{"formula": "BiSbTe3", "sg": "P2/m", "case": "interstitial Cu, an ordered alloy, with the pure elements as reservoirs", "xc": "r²SCAN+rVV10 with HSE06 band edges", "remark": "an unsure finite-size correction; a lower state may be missing; not checked against measurements", "formation energy with Fermi level in mid gap [eV]": 0.55, "most stable charge with Fermi level in mid gap [e]": 1}
{"formula": "monoclinic Al7BN8", "sg": "Cm", "case": "substitutional scandium on the aluminum site, an ordered alloy, on the 4b site with 4 N neighbours at a mean 1.90 Å, with the pure elements as reservoirs", "xc": "r²SCAN with HSE06 band edges", "remark": "not checked against measurements", "formation energy with Fermi level in mid gap [eV]": 0.13, "most stable charge with Fermi level in mid gap [e]": 0.00}